DFT results

O₂Rb₂Sn (100) [#14] by r²SCAN+rVV10 -> surface energy 0.31 J/m2
ClFMn [#59], bands: r2scan by DFT (r2SCAN) -> width W of the frontier d bands 2.65 eV, strongest hopping in the frontier d bands 0.266 eV, spread of the frontier d orbitals' levels 1.90 eV
MoSi2-type Ti2Pd [I4/mmm], (103) surface by r²SCAN+rVV10 -> surface energy 2.17 J/m2
Cu₂KSe₂ (101) [#139] by DFT-PBE -> surface energy 0.29 J/m2
CaP₂Ru₂ (001) [#139] by PET-MAD -> transition-state energy for splitting N2 by a learned potential, which relaxed the structures 3.29 eV, adsorption energy of whole N2 by a learned potential, which relaxed the structures -0.41 eV, energy of N2's fragments side by side by a learned potential, which relaxed the structures 2.11 eV
UAsS [P4/nmm] by DFT (r2SCAN) -> density 8.91 g/cm³, energy above competing phases -113 meV/atom, cohesive energy 5.25 eV/atom, states at Fermi level 0.53 per eV per atom; vs experimental value: density 9.326 g/cm³ (PbFCl type, X-ray diffraction)
ZrIr2Si2 [Pbcm] by DFT (r2SCAN) -> net moment 0.00 μB/atom
LuAlO₃ (LuAP) [#148] by DFT (r2SCAN) -> density 7.60 g/cm³, energy above competing phases 155 meV/atom; vs experimental value: LuAlO3 (perovskite, Pnma): density 8.3 g/cm³ (single crystal, Ce-activated)